Crystal & Case & Theory & Remark & Result \\
\hline
O-site vacancy in a low-density amorphous InGaZnO$_4$ model (5.53 g/cm³) & 168-atom supercell, sample 8 & HISS + transition-state theory with r2SCAN prefactors & a learned potential made the glass; not checked against measurements & base-10 logarithm of the defect diffusivity in cm²/s at 100 °C, Fermi energy at the conduction band edge, with trapping at charge 0 -32.2; base-10 logarithm of the defect diffusivity in cm²/s at 200 °C, Fermi energy at the conduction band edge, with trapping at charge 0 -25.8; base-10 logarithm of the defect diffusivity in cm²/s at 300 °C, Fermi energy at the conduction band edge, with trapping at charge 0 -21.6; base-10 logarithm of the defect diffusivity in cm²/s at 400 °C, Fermi energy at the conduction band edge, with trapping at charge 0 -18.6 \\
interstitial hydrogen in amorphous indium gallium zinc oxide (In:Ga:Zn = 2:1:2) & 161-atom supercell, sample 2 & HISS + transition-state theory with r2SCAN prefactors & a learned potential made the glass; the activation energy is too high, to judge by measurements; the highest saddle's energy is only estimated & common logarithm of the defect's diffusion coefficient in cm² s⁻¹, charge state +1, 100 °C -23.3; common logarithm of the defect's diffusion coefficient in cm² s⁻¹, charge state +1, 200 °C -18.6; common logarithm of the defect's diffusion coefficient in cm² s⁻¹, charge state +1, 300 °C -15.5; common logarithm of the defect's diffusion coefficient in cm² s⁻¹, charge state +1, 400 °C -13.4 \\
interstitial H in non-crystalline Ga-Zn oxide of metal ratio Ga:Zn = 5:1 & sample mean & DD-PBE0 + transition-state theory with r2SCAN prefactors & a learned potential made the glass; the activation energy is too high, to judge by measurements & common logarithm of the defect's diffusion coefficient in cm² s⁻¹, charge state +1, 100 °C -19.7; common logarithm of the defect's diffusion coefficient in cm² s⁻¹, charge state +1, 200 °C -15.8; common logarithm of the defect's diffusion coefficient in cm² s⁻¹, charge state +1, 300 °C -13.3; common logarithm of the defect's diffusion coefficient in cm² s⁻¹, charge state +1, 400 °C -11.5 \\
interstitial H in amorphous In-Ga-Zn oxide (In:Ga:Zn = 1:2:1) & 171-atom sample no. 6 & HSE06 (relaxed in HSE06) + transition-state theory with r2SCAN prefactors & a learned potential made the glass; the activation energy is too high, to judge by measurements & base-10 logarithm of the defect diffusivity in cm²/s at 300 °C, Fermi energy at the conduction band edge, with trapping at charge -1 -12.2; base-10 logarithm of the defect diffusivity in cm²/s at 400 °C, Fermi energy at the conduction band edge, with trapping at charge -1 -10.6 \\
interstitial hydrogen in amorphous indium gallium zinc oxide (In:Ga:Zn = 1:3:2) & 168-atom supercell, sample 1 & r2SCAN + transition-state theory & a learned potential made the glass; the activation energy is too high, to judge by measurements & common logarithm of the defect's diffusion coefficient in cm² s⁻¹, charge state +1, 100 °C -19.5; common logarithm of the defect's diffusion coefficient in cm² s⁻¹, charge state +1, 200 °C -15.6; common logarithm of the defect's diffusion coefficient in cm² s⁻¹, charge state +1, 300 °C -13.1; common logarithm of the defect's diffusion coefficient in cm² s⁻¹, charge state +1, 400 °C -11.3 \\
interstitial hydrogen in amorphous indium gallium zinc oxide (In:Ga:Zn = 1:4:1) & 174-atom supercell, sample 8 & r2SCAN + transition-state theory & a learned potential made the glass; the activation energy is too high, to judge by measurements & base-10 logarithm of the defect diffusivity in cm²/s at 100 °C, Fermi energy at the conduction band edge, with trapping at charge -1 -19.7; base-10 logarithm of the defect diffusivity in cm²/s at 200 °C, Fermi energy at the conduction band edge, with trapping at charge -1 -15.6; base-10 logarithm of the defect diffusivity in cm²/s at 300 °C, Fermi energy at the conduction band edge, with trapping at charge -1 -12.9; base-10 logarithm of the defect diffusivity in cm²/s at 400 °C, Fermi energy at the conduction band edge, with trapping at charge -1 -11.0 \\
interstitial H in amorphous Ga-Zn oxide (Ga:Zn = 1:5) & 150-atom sample no. 1 & HISS + transition-state theory with r2SCAN prefactors & a learned potential made the glass; the activation energy is too high, to judge by measurements; the highest saddle's energy is only estimated & common logarithm of the defect's diffusion coefficient in cm² s⁻¹, charge state +1, 100 °C -20.3; common logarithm of the defect's diffusion coefficient in cm² s⁻¹, charge state +1, 200 °C -16.2; common logarithm of the defect's diffusion coefficient in cm² s⁻¹, charge state +1, 300 °C -13.6; common logarithm of the defect's diffusion coefficient in cm² s⁻¹, charge state +1, 400 °C -11.7 \\
O vacancy in amorphous In–Ga–Zn–O with a cation ratio In:Ga:Zn of 1:1:4 & 156-atom supercell, sample 4 & HISS + transition-state theory with r2SCAN prefactors & a learned potential made the glass; not checked against measurements & common logarithm of the defect's diffusion coefficient in cm² s⁻¹, charge state +2, 100 °C -25.0; common logarithm of the defect's diffusion coefficient in cm² s⁻¹, charge state +2, 200 °C -19.8; common logarithm of the defect's diffusion coefficient in cm² s⁻¹, charge state +2, 300 °C -16.4; common logarithm of the defect's diffusion coefficient in cm² s⁻¹, charge state +2, 400 °C -14.0 \\